At the revPBE level, a nanosheet of WMoSO<sub>3</sub> shows a mixing energy relative to isostructural WMoO<sub>4</sub> and WMoS<sub>4</sub> sheets of 34.88 meV atom⁻¹.